At the r²SCAN with a full core hole level, the mean spectrum of 8 random O atoms in amorphous In-Ga-Zn oxide (In:Ga:Zn = 10:1:1) (defect-free, quenched sample 1, 1 eV broadening, energy scale calibrated to ZnO's measured peak) (remark: such values missed their lab check; a learned potential made the glass) shows an oxygen K-edge photoabsorption onset (defined by σ reaching 0.25 Mb) of 531.47 eV, a center of mass of the O K-edge XAS spectrum between 528 and 548 eV of 538.28 eV, an O K-edge XANES peak energy (peak 1 of 2) of 533.3 eV and an absorption peak position E_peak at the O K edge (peak 2 of 2) of 538.2 eV.
At the LAK with a full core hole on r²SCAN geometries level, a random O atom in a-In-Zn-O (cation ratio In:Zn = 1:3) (without defects) (remark: such values missed their lab check; a learned potential made the glass) shows a ⟨E_onset⟩ of the O K edge (mean of 32 sites, σ_abs = 0.25 Mb, broadening 1 eV, aligned to exp. ZnO peak) of 531.81 eV, an O K-edge onset (σ = 0.25 Mb, 1 eV broadening, calibrated to expt. ZnO peak, min. of 32 sites) of 531.10 eV, an upper end of the range of oxygen K-edge onsets across 32 sites (defined at 0.25 Mb, 1 eV spectral broadening, energy axis calibrated with the measured ZnO peak) of 532.42 eV, a SD (1σ) of the O K-edge XANES onset energy over 32 sites of 0.30 eV, a mean O K-edge onset energy of the 6 sites coordinated by 2 In and 2 Zn (at a cross section of 0.25 Mb, 1 eV broadening, aligned to the experimental ZnO peak) of 531.82 eV and a mean O K-edge onset energy of the 3 sites coordinated by 3 In and 1 Zn (at a cross section of 0.25 Mb, 1 eV broadening, aligned to the experimental ZnO peak) of 531.71 eV.
According to LAK with a full core hole on r²SCAN geometries, an O atom (neighbours Ga at 1.82 Å (which has 4 O), Zn at 1.91 Å (4 O), In at 2.27 Å (6 O); 1.47 Å from the defect) at an O vacancy (charge +2; the missing O was bonded to 1 In and 2 Ga; nearest metals Ga at 1.9 Å, Ga at 2.2 Å, In at 2.3 Å, Zn at 2.8 Å and Zn at 2.9 Å) in amorphous InGaZnO4 (1 eV broadening, energy scale calibrated to ZnO's measured peak) (remark: such values missed their lab check; a learned potential made the glass) has an oxygen K-edge photoabsorption onset (defined by σ reaching 0.25 Mb) of 531.73 eV, a center of mass of the O K-edge XAS spectrum between 528 and 548 eV of 538.33 eV, an O K-edge XANES peak energy (peak 1 of 3) of 534.1 eV, an absorption peak position E_peak at the O K edge (peak 2 of 3) of 537.2 eV and an O K-edge XANES peak position (peak 3 of 3) of 540.5 eV.
At the r²SCAN with half a core hole level, an O atom (neighbours Ga at 1.84 Å (which has 4 O), Ga at 1.90 Å (5 O), Ga at 1.91 Å (3 O); 3.06 Å from the defect) at an O vacancy (charge 0; the missing O was bonded to 3 Ga; nearest metals Ga at 1.5 Å, Ga at 1.7 Å, Ga at 2.2 Å, Ga at 3.3 Å and Ga at 3.5 Å) in Ga2O3 in the amorphous state (1 eV smearing, energy calibration from the experimental ZnO peak position) (remark: such values missed their lab check; a learned potential made the glass) shows an oxygen K-edge photoabsorption onset (defined by σ reaching 0.25 Mb) of 532.82 eV, a center of mass of the O K-edge XAS spectrum between 528 and 548 eV of 539.58 eV, an O K-edge XANES peak energy (peak 1 of 2) of 539.4 eV and an absorption peak position E_peak at the O K edge (peak 2 of 2) of 542.9 eV.
At the r²SCAN with a full core hole level, an O atom (neighbours Ga at 1.82 Å (which has 4 O), In at 2.13 Å (6 O), In at 2.28 Å (6 O)) in a-In-Ga-O (cation ratio In:Ga = 3:1) (defect-free, melt-quenched sample 3, broadened by 1 eV, energy scale aligned to the experimental peak of ZnO) (remark: such values missed their lab check; a learned potential made the glass) shows an oxygen K-edge photoabsorption onset (defined by σ reaching 0.25 Mb) of 531.93 eV, a center of mass of the O K-edge XAS spectrum between 528 and 548 eV of 538.41 eV, an O K-edge XANES peak energy (peak 1 of 3) of 534.1 eV, an absorption peak position E_peak at the O K edge (peak 2 of 3) of 537.2 eV and an O K-edge XANES peak position (peak 3 of 3) of 544.7 eV.
According to LAK with a full core hole on r²SCAN geometries, an O atom (neighbours Ga at 1.86 Å (which has 4 O), In at 2.12 Å (5 O), In at 2.37 Å (6 O); 2.2 Å from the defect) at an O vacancy (charge +2; the missing O was bonded to 2 In and 1 Ga; nearest metals Ga at 1.9 Å, In at 2.2 Å, In at 2.2 Å, In at 3.4 Å and In at 3.8 Å) in amorphous In-Ga-Zn oxide (In:Ga:Zn = 3:1:1) (1 eV broadening, energy scale calibrated to ZnO's measured peak) (remark: such values missed their lab check; a learned potential made the glass; includes a lasting rearrangement of the glass) has an oxygen K-edge photoabsorption onset (defined by σ reaching 0.25 Mb) of 531.28 eV, a center of mass of the O K-edge XAS spectrum between 528 and 548 eV of 538.29 eV, an O K-edge XANES peak energy (peak 1 of 4) of 533.3 eV, an absorption peak position E_peak at the O K edge (peak 2 of 4) of 538.1 eV, an O K-edge XANES peak position (peak 3 of 4) of 543.0 eV and a position of the 4th of 4 absorption peaks at the O K edge of 546.2 eV.
According to LAK with a full core hole on r²SCAN geometries, an O atom (neighbours Ga at 1.86 Å (which has 4 O), In at 2.13 Å (5 O), In at 2.23 Å (5 O), In at 2.31 Å (6 O); 2.62 Å from the defect) at an O vacancy (charge +2; the missing O was bonded to 1 In and 2 Ga; nearest metals Ga at 2.0 Å, In at 2.4 Å, Ga at 2.6 Å, Zn at 2.6 Å and In at 3.2 Å) in non-crystalline In–Ga–Zn oxide with [In]:[Ga]:[Zn] = 1:2:1 (1 eV smearing, energy calibration from the experimental ZnO peak position) (remark: such values missed their lab check; a learned potential made the glass; includes a lasting rearrangement of the glass) has an oxygen K-edge photoabsorption onset (defined by σ reaching 0.25 Mb) of 531.72 eV, a center of mass of the O K-edge XAS spectrum between 528 and 548 eV of 538.96 eV, an O K-edge XANES peak energy (peak 1 of 2) of 532.9 eV and an absorption peak position E_peak at the O K edge (peak 2 of 2) of 540.7 eV.
At the r²SCAN with half a core hole level, an O atom (of a hydroxyl; neighbours In at 2.18 Å (which has 6 O), In at 2.20 Å (5 O), Zn at 2.33 Å (5 O); H at 0.983 Å; 0.98 Å from the defect) at interstitial H (charge +1; as a hydroxyl; nearest metals In at 2.5 Å, In at 2.7 Å, Zn at 2.8 Å, In at 2.9 Å and In at 3.0 Å) in non-crystalline In–Ga–Zn oxide with [In]:[Ga]:[Zn] = 5:1:3 (1 eV smearing, energy calibration from the experimental ZnO peak position) (remark: such values missed their lab check; a learned potential made the glass) shows an oxygen K-edge photoabsorption onset (defined by σ reaching 0.25 Mb) of 533.18 eV, a center of mass of the O K-edge XAS spectrum between 528 and 548 eV of 539.75 eV, an O K-edge XANES peak energy (peak 1 of 2) of 535.0 eV and an absorption peak position E_peak at the O K edge (peak 2 of 2) of 540.3 eV.
According to r²SCAN with half a core hole, an O atom (of a hydroxyl; neighbours Zn at 2.03 Å (which has 4 O), Zn at 2.11 Å (5 O), In at 2.28 Å (5 O); H at 1.002 Å; 1.0 Å from the defect) at interstitial H (charge +1; as a hydroxyl; nearest metals Zn at 2.4 Å, Zn at 2.5 Å, Zn at 2.7 Å, Ga at 2.9 Å and In at 2.9 Å) in non-crystalline In–Ga–Zn oxide with [In]:[Ga]:[Zn] = 1:3:6 (1 eV smearing, energy calibration from the experimental ZnO peak position) (remark: such values missed their lab check; a learned potential made the glass) has an oxygen K-edge photoabsorption onset (defined by σ reaching 0.25 Mb) of 533.58 eV, a center of mass of the O K-edge XAS spectrum between 528 and 548 eV of 539.78 eV and a photon energy hν of the single maximum in the O K-edge photoabsorption cross-section of 539.8 eV.
According to LAK with a full core hole on r²SCAN geometries, an O atom (neighbours In at 2.02 Å (which has 5 O), In at 2.06 Å (6 O), In at 2.20 Å (6 O)) in non-crystalline In–Ga–Zn oxide with [In]:[Ga]:[Zn] = 4:1:1 (defect-free, melt-quenched sample 1, broadened by 1 eV, energy scale aligned to the experimental peak of ZnO) (remark: such values missed their lab check; a learned potential made the glass) has an oxygen K-edge photoabsorption onset (defined by σ reaching 0.25 Mb) of 530.93 eV, a center of mass of the O K-edge XAS spectrum between 528 and 548 eV of 538.32 eV, an O K-edge XANES peak energy (peak 1 of 2) of 532.8 eV and an absorption peak position E_peak at the O K edge (peak 2 of 2) of 540.0 eV.
According to r²SCAN with half a core hole, an O atom (neighbours Ga at 1.86 Å (which has 5 O), Ga at 1.91 Å (5 O), In at 2.15 Å (5 O)) in non-crystalline In–Ga–Zn oxide with [In]:[Ga]:[Zn] = 2:1:2 (defect-free, melt-quenched sample 1, broadened by 1 eV, energy scale aligned to the experimental peak of ZnO) (remark: such values missed their lab check; a learned potential made the glass) has an oxygen K-edge photoabsorption onset (defined by σ reaching 0.25 Mb) of 532.04 eV, a center of mass of the O K-edge XAS spectrum between 528 and 548 eV of 539.24 eV, an O K-edge XANES peak energy (peak 1 of 3) of 534.8 eV, an absorption peak position E_peak at the O K edge (peak 2 of 3) of 538.1 eV and an O K-edge XANES peak position (peak 3 of 3) of 541.9 eV.
According to r²SCAN with a full core hole, a random O atom in non-crystalline In–Ga–Zn oxide with [In]:[Ga]:[Zn] = 3:1:2 (without defects) (remark: such values missed their lab check; a learned potential made the glass) has a ⟨E_onset⟩ of the O K edge (mean of 32 sites, σ_abs = 0.25 Mb, broadening 1 eV, aligned to exp. ZnO peak) of 531.80 eV, an O K-edge onset (σ = 0.25 Mb, 1 eV broadening, calibrated to expt. ZnO peak, min. of 32 sites) of 530.92 eV, an upper end of the range of oxygen K-edge onsets across 32 sites (defined at 0.25 Mb, 1 eV spectral broadening, energy axis calibrated with the measured ZnO peak) of 532.91 eV, a SD (1σ) of the O K-edge XANES onset energy over 32 sites of 0.46 eV, a 4-site average of the K-shell photoabsorption threshold Eth of O in 3-fold In coordination (0.25 Mb crossing, 1 eV smearing, calibrated to the experimental ZnO peak position) of 531.27 eV and a mean O K-edge onset energy of the 8 sites coordinated by 3 In and 1 Zn (at a cross section of 0.25 Mb, 1 eV broadening, aligned to the experimental ZnO peak) of 531.82 eV.
At the LAK with a full core hole on r²SCAN geometries level, an O atom (neighbours Zn at 1.92 Å (which has 4 O), In at 2.15 Å (6 O), In at 2.18 Å (6 O), In at 2.26 Å (6 O)) in a-In-Zn-O (cation ratio In:Zn = 1:1) (defect-free, melt-quenched sample 4, broadened by 1 eV, energy scale aligned to the experimental peak of ZnO) (remark: such values missed their lab check; a learned potential made the glass) shows an oxygen K-edge photoabsorption onset (defined by σ reaching 0.25 Mb) of 531.94 eV, a center of mass of the O K-edge XAS spectrum between 528 and 548 eV of 538.57 eV, an O K-edge XANES peak energy (peak 1 of 4) of 534.1 eV, an absorption peak position E_peak at the O K edge (peak 2 of 4) of 538.5 eV, an O K-edge XANES peak position (peak 3 of 4) of 541.1 eV and a position of the 4th of 4 absorption peaks at the O K edge of 544.1 eV.
At the r²SCAN with a full core hole level, an O atom (neighbours Ga at 1.84 Å (which has 4 O), In at 2.17 Å (6 O), In at 2.22 Å (6 O)) in amorphous In-Ga-Zn oxide (In:Ga:Zn = 2:2:1) (defect-free, quenched sample 3, 1 eV broadening, energy scale calibrated to ZnO's measured peak) (remark: such values missed their lab check; a learned potential made the glass) shows an oxygen K-edge photoabsorption onset (defined by σ reaching 0.25 Mb) of 531.74 eV, a center of mass of the O K-edge XAS spectrum between 528 and 548 eV of 538.05 eV, an O K-edge XANES peak energy (peak 1 of 2) of 533.5 eV and an absorption peak position E_peak at the O K edge (peak 2 of 2) of 536.8 eV.
According to LAK with a full core hole on r²SCAN geometries, an O atom (neighbours Zn at 1.97 Å (which has 4 O), Zn at 1.99 Å (4 O), Zn at 2.01 Å (4 O), Zn at 2.03 Å (4 O)) in amorphous In-Ga-Zn oxide (In:Ga:Zn = 1:1:4) (defect-free, quenched sample 3, 1 eV broadening, energy scale calibrated to ZnO's measured peak) (remark: such values missed their lab check; a learned potential made the glass) has an oxygen K-edge photoabsorption onset (defined by σ reaching 0.25 Mb) of 531.91 eV, a center of mass of the O K-edge XAS spectrum between 528 and 548 eV of 538.51 eV, an O K-edge XANES peak energy (peak 1 of 2) of 537.1 eV and an absorption peak position E_peak at the O K edge (peak 2 of 2) of 545.5 eV.
According to r²SCAN with a full core hole, an O atom (neighbours Ga at 1.90 Å (which has 6 O), Zn at 2.02 Å (4 O), In at 2.12 Å (5 O), In at 2.29 Å (6 O)) in amorphous In-Ga-Zn oxide (In:Ga:Zn = 2:1:1) (defect-free, quenched sample 3, 1 eV broadening, energy scale calibrated to ZnO's measured peak) (remark: such values missed their lab check; a learned potential made the glass) has an oxygen K-edge photoabsorption onset (defined by σ reaching 0.25 Mb) of 531.81 eV, a center of mass of the O K-edge XAS spectrum between 528 and 548 eV of 538.75 eV, an O K-edge XANES peak energy (peak 1 of 2) of 535.0 eV and an absorption peak position E_peak at the O K edge (peak 2 of 2) of 539.2 eV.
According to r²SCAN with half a core hole, an O atom (neighbours Zn at 1.94 Å (which has 4 O), Zn at 2.01 Å (5 O), Zn at 2.04 Å (4 O), In at 2.05 Å (4 O)) in non-crystalline In–Ga–Zn oxide with [In]:[Ga]:[Zn] = 5:1:6 (defect-free, melt-quenched sample 4, broadened by 1 eV, energy scale aligned to the experimental peak of ZnO) (remark: such values missed their lab check; a learned potential made the glass) has an oxygen K-edge photoabsorption onset (defined by σ reaching 0.25 Mb) of 531.50 eV, a center of mass of the O K-edge XAS spectrum between 528 and 548 eV of 538.88 eV, an O K-edge XANES peak energy (peak 1 of 2) of 535.9 eV and an absorption peak position E_peak at the O K edge (peak 2 of 2) of 546.6 eV.
At the r²SCAN with a full core hole level, an O atom (neighbours Ga at 1.82 Å (which has 4 O), Zn at 2.03 Å (4 O), In at 2.13 Å (5 O), Zn at 2.37 Å (5 O)) in non-crystalline In–Ga–Zn oxide with [In]:[Ga]:[Zn] = 1:3:2 (defect-free melt-quenched model 4, after rearrangement to a lower-energy configuration, 1 eV broadening, energies calibrated against the measured peak of ZnO) (remark: such values missed their lab check; a learned potential made the glass) shows an oxygen K-edge photoabsorption onset (defined by σ reaching 0.25 Mb) of 532.22 eV, a center of mass of the O K-edge XAS spectrum between 528 and 548 eV of 538.42 eV, an O K-edge XANES peak energy (peak 1 of 3) of 534.3 eV, an absorption peak position E_peak at the O K edge (peak 2 of 3) of 537.5 eV and an O K-edge XANES peak position (peak 3 of 3) of 539.4 eV.